Computed values

r²SCAN predicts that Sc3PdPt2Ga3 in P-62m has an electron occupation of the 4s subshell per gallium atom of 1.2, a Ga 4s-band center vs. E_F (occupied states) of -6.64 eV, an electron occupation of the 4p subshell per gallium atom of 2.4 and a Ga 4p-band center vs. E_F (occupied states) of -2.81 eV.
r2SCAN+rVV10 gives CsAgIn2Br8 in P-3 an electron occupation of the 5p subshell per indium atom of 1.5, an electron occupation of the 4p subshell per bromine atom of 5.4 and a centroid of the occupied Br 4p PDOS (E_VBM = 0) of -1.97 eV.
r²SCAN predicts that TiTa4Nb4 in I4/mmm has an electron occupation of the 3d subshell per titanium atom of 2.8, a Ti 3d-band center vs. E_F (occupied states) of -1.21 eV, an electron occupation of the 5d subshell per tantalum atom of 4.0, a Ta 5d-band center vs. E_F (occupied states) of -1.68 eV, an electron occupation of the 4d subshell per niobium atom of 4.3 and a Nb 4d-band center vs. E_F (occupied states) of -1.67 eV.
r2SCAN+U gives monoclinic TiNb₃O₂Cl₇ in No. 15 an electron occupation of the 3p subshell per chlorine atom of 5.3 and a centroid of the occupied Cl 3p PDOS (E_VBM = 0) of -3.85 eV.
r²SCAN predicts that garnet-type Li₃Nd₃W₂O₁₂ has an electron occupation of the 5d subshell per neodymium atom of 1.2, a centroid of the occupied Nd 5d PDOS (E_VBM = 0) of -2.39 eV, an electron occupation of the 5d subshell per tungsten atom of 3.0, a centroid of the occupied W 5d PDOS (E_VBM = 0) of -3.81 eV, an electron occupation of the 2p subshell per oxygen atom of 4.9 and a centroid of the occupied O 2p PDOS (E_VBM = 0) of -1.71 eV.
r²SCAN gives Ba3In2O4S2 in I4/mmm an electron occupation of the 5p subshell per barium atom of 5.9, a centroid of the occupied Ba 5p PDOS (E_VBM = 0) of -11.07 eV, an electron occupation of the 5s subshell per indium atom of 0.7, a centroid of the occupied In 5s PDOS (E_VBM = 0) of -5.19 eV, an electron occupation of the 5p subshell per indium atom of 0.9 and a centroid of the occupied In 5p PDOS (E_VBM = 0) of -3.11 eV.
r²SCAN predicts that Mn2Rh3Si in Cmmm has an electron occupation of the 3d subshell per manganese atom of 5.5, a Mn 3d-band center vs. E_F (occupied states) of -2.79 eV, an electron occupation of the 4d subshell per rhodium atom of 8.5, a Rh 4d-band center vs. E_F (occupied states) of -2.98 eV, an electron occupation of the 3p subshell per silicon atom of 2.8 and a Si 3p-band center vs. E_F (occupied states) of -4.77 eV.
r²SCAN predicts that rhombohedral Au₄SnP₁₀ in No. 160 has an electron occupation of the 5d subshell per gold atom of 9.6, an Au 5d-band center vs. E_F (occupied states) of -5.00 eV, an electron occupation of the 5s subshell per tin atom of 1.6, a Sn 5s-band center vs. E_F (occupied states) of -7.71 eV, an electron occupation of the 5p subshell per tin atom of 2.4 and a Sn 5p-band center vs. E_F (occupied states) of -4.24 eV.
r²SCAN gives cubic Lu₂OsAg in No. 225 an electron occupation of the 4d subshell per silver atom of 9.7 and an Ag 4d-band center vs. E_F (occupied states) of -5.69 eV.
r²SCAN predicts that AgIrVO6 in P-31c has an electron occupation of the 4d subshell per silver atom of 9.5, an Ag 4d-band center vs. E_F (occupied states) of -2.55 eV, an electron occupation of the 5d subshell per iridium atom of 6.2, an Ir 5d-band center vs. E_F (occupied states) of -5.08 eV, an electron occupation of the 3d subshell per vanadium atom of 2.9 and a V 3d-band center vs. E_F (occupied states) of -4.38 eV.
r²SCAN predicts that hexagonal ZrCu₂Zn in No. 194 has an electron occupation of the 4d subshell per zirconium atom of 3.5, a Zr 4d-band center vs. E_F (occupied states) of -2.18 eV, an electron occupation of the 3d subshell per copper atom of 9.7, a Cu 3d-band center vs. E_F (occupied states) of -3.46 eV, an electron occupation of the 3d subshell per zinc atom of 10 and a Zn 3d-band center vs. E_F (occupied states) of -7.26 eV.
r2SCAN+rVV10 predicts that monoclinic Ag₂SnSe₂ in No. 15 has an electron occupation of the 4d subshell per silver atom of 9.8, an Ag 4d-band center vs. E_F (occupied states) of -4.76 eV, an electron occupation of the 5s subshell per tin atom of 1.9, a Sn 5s-band center vs. E_F (occupied states) of -6.44 eV, an electron occupation of the 5p subshell per tin atom of 1.8 and an electron occupation of the 4p subshell per selenium atom of 4.7.
r2SCAN+rVV10 predicts that BaSrTe4 in P4/nbm has an electron occupation of the 5p subshell per barium atom of 6.0, a centroid of the occupied Ba 5p PDOS (E_VBM = 0) of -13.74 eV, an electron occupation of the 5s subshell per tellurium atom of 1.9, a centroid of the occupied Te 5s PDOS (E_VBM = 0) of -11.16 eV, an electron occupation of the 5p subshell per tellurium atom of 4.7 and a centroid of the occupied Te 5p PDOS (E_VBM = 0) of -2.69 eV.
r²SCAN predicts that cubic CrMnPtZn in No. 216 has an electron occupation of the 3d subshell per chromium atom of 5.1, a Cr 3d-band center vs. E_F (occupied states) of -2.46 eV, an electron occupation of the 3d subshell per manganese atom of 5.5, a Mn 3d-band center vs. E_F (occupied states) of -3.32 eV, an electron occupation of the 5d subshell per platinum atom of 9.2 and a Pt 5d-band center vs. E_F (occupied states) of -4.01 eV.
r²SCAN predicts that orthorhombic La₂PdSn₆ in No. 38 has an electron occupation of the 5s subshell per tin atom of 1.4, a Sn 5s-band center vs. E_F (occupied states) of -7.32 eV, an electron occupation of the 5p subshell per tin atom of 2.6 and a Sn 5p-band center vs. E_F (occupied states) of -2.62 eV.
r²SCAN gives hexagonal V₄AuGeN₂ in No. 187 an electron occupation of the 4p subshell per germanium atom of 2.9, a Ge 4p-band center vs. E_F (occupied states) of -3.92 eV, an electron occupation of the 2p subshell per nitrogen atom of 4.1 and a N 2p-band center vs. E_F (occupied states) of -6.40 eV.
r2SCAN+rVV10 gives triclinic C₂₆H₃₆N₂O₂ in No. 2 an electron occupation of the 2p subshell per carbon atom of 2.8, a centroid of the occupied C 2p PDOS (E_VBM = 0) of -5.04 eV, an electron occupation of the 1s subshell per hydrogen atom of 0.7, a centroid of the occupied H 1s PDOS (E_VBM = 0) of -5.38 eV, an electron occupation of the 2p subshell per oxygen atom of 4.6 and a centroid of the occupied O 2p PDOS (E_VBM = 0) of -4.80 eV.
r²SCAN predicts that monoclinic BaSr₃N₂H₂ in No. 8 has an electron occupation of the 5p subshell per barium atom of 5.9, a centroid of the occupied Ba 5p PDOS (E_VBM = 0) of -12.23 eV, an electron occupation of the 2p subshell per nitrogen atom of 4.8, a centroid of the occupied N 2p PDOS (E_VBM = 0) of -0.38 eV, an electron occupation of the 1s subshell per hydrogen atom of 1.6 and a centroid of the occupied H 1s PDOS (E_VBM = 0) of -2.94 eV.
r²SCAN predicts that tetragonal Zr₂NiZn in No. 123 has an electron occupation of the 4d subshell per zirconium atom of 3.3, a Zr 4d-band center vs. E_F (occupied states) of -2.05 eV, an electron occupation of the 3d subshell per nickel atom of 8.8, a Ni 3d-band center vs. E_F (occupied states) of -2.29 eV, an electron occupation of the 3d subshell per zinc atom of 9.9 and a Zn 3d-band center vs. E_F (occupied states) of -7.38 eV.
r²SCAN gives YAu4Bi in F-43m an electron occupation of the 4d subshell per yttrium atom of 1.9, an Y 4d-band center vs. E_F (occupied states) of -3.47 eV, an electron occupation of the 5d subshell per gold atom of 9.7, an Au 5d-band center vs. E_F (occupied states) of -4.79 eV, an electron occupation of the 6s subshell per bismuth atom of 1.9 and a Bi 6s-band center vs. E_F (occupied states) of -10.91 eV.
r²SCAN predicts that cheremnykhite (Pb₃Zn₃V₂TeO₁₄) has an electron occupation of the 2p subshell per oxygen atom of 5.0 and a centroid of the occupied O 2p PDOS (E_VBM = 0) of -2.28 eV.
r2SCAN+rVV10 predicts that TlCdCl2F in P21/m has an electron occupation of the 6s subshell per thallium atom of 1.9, a centroid of the occupied Tl 6s PDOS (E_VBM = 0) of -2.19 eV, an electron occupation of the 6p subshell per thallium atom of 0.5, a centroid of the occupied Tl 6p PDOS (E_VBM = 0) of -2.29 eV, an electron occupation of the 4d subshell per cadmium atom of 10 and a centroid of the occupied Cd 4d PDOS (E_VBM = 0) of -6.75 eV.
r²SCAN gives Pd3Zn2 in P4/mmm an electron occupation of the 4d subshell per palladium atom of 9.5, a Pd 4d-band center vs. E_F (occupied states) of -2.94 eV, an electron occupation of the 3d subshell per zinc atom of 10 and a Zn 3d-band center vs. E_F (occupied states) of -7.40 eV.
r²SCAN gives orthorhombic Sc₆CrRu₅ in No. 65 an electron occupation of the 3d subshell per scandium atom of 1.8, a Sc 3d-band center vs. E_F (occupied states) of -1.82 eV, an electron occupation of the 3d subshell per chromium atom of 4.9, a Cr 3d-band center vs. E_F (occupied states) of -2.00 eV, an electron occupation of the 4d subshell per ruthenium atom of 7.6 and a Ru 4d-band center vs. E_F (occupied states) of -1.73 eV.
r²SCAN gives ThMgPd2Ge2 in P-3m1 an electron occupation of the 6d subshell per thorium atom of 2.8, a Th 6d-band center vs. E_F (occupied states) of -2.49 eV, an electron occupation of the 5f subshell per thorium atom of 0.5, a Th 5f-band center vs. E_F (occupied states) of -1.68 eV, an electron occupation of the 4d subshell per palladium atom of 9.3 and a Pd 4d-band center vs. E_F (occupied states) of -3.52 eV.
r²SCAN predicts that hexagonal LaRh₄B in No. 191 has an electron occupation of the 2p subshell per boron atom of 2.3 and a B 2p-band center vs. E_F (occupied states) of -4.36 eV.
r²SCAN predicts that LaZn4Si3 in P4/mmm has an electron occupation of the 3p subshell per silicon atom of 3.6 and a Si 3p-band center vs. E_F (occupied states) of -3.90 eV.
r²SCAN predicts that orthorhombic SrPdGa₂Si in No. 44 has an electron occupation of the 3p subshell per silicon atom of 3.1 and a Si 3p-band center vs. E_F (occupied states) of -3.15 eV.
r²SCAN gives tetragonal CaGeP in No. 129 an electron occupation of the 4s subshell per germanium atom of 1.6, a Ge 4s-band center vs. E_F (occupied states) of -8.35 eV, an electron occupation of the 4p subshell per germanium atom of 2.6, an electron occupation of the 3p subshell per phosphorus atom of 4.4 and a P 3p-band center vs. E_F (occupied states) of -2.44 eV.
r²SCAN predicts that orthorhombic Pd₆Ag₂Au in No. 69 has an electron occupation of the 4d subshell per palladium atom of 9.4, a Pd 4d-band center vs. E_F (occupied states) of -2.15 eV, an electron occupation of the 4d subshell per silver atom of 9.8, an Ag 4d-band center vs. E_F (occupied states) of -4.17 eV, an electron occupation of the 5d subshell per gold atom of 9.7 and an Au 5d-band center vs. E_F (occupied states) of -3.97 eV.
r²SCAN gives RhSbS in Pca21 an electron occupation of the 4d subshell per rhodium atom of 8.2, a centroid of the occupied Rh 4d PDOS (E_VBM = 0) of -2.33 eV, an electron occupation of the 5s subshell per antimony atom of 1.6, a centroid of the occupied Sb 5s PDOS (E_VBM = 0) of -9.09 eV, an electron occupation of the 5p subshell per antimony atom of 3.0 and a centroid of the occupied Sb 5p PDOS (E_VBM = 0) of -3.32 eV.
r2SCAN+rVV10 predicts that rhombohedral TlScIn₂Cl₆ in No. 148 has an electron occupation of the 5p subshell per indium atom of 0.8, an electron occupation of the 3p subshell per chlorine atom of 5.4 and a centroid of the occupied Cl 3p PDOS (E_VBM = 0) of -2.39 eV.